Calculations on 1T-PdSe2 (P-3m1) with rev-vdW-DF2 yield a density of states within about 0.4 eV of the Fermi level of 0.393 states/eV per atom.
Calculations on a nanosheet of MnS2 (R-3m) (3L) with rev-vdW-DF2 yield a net moment of 0.93 μB per atom.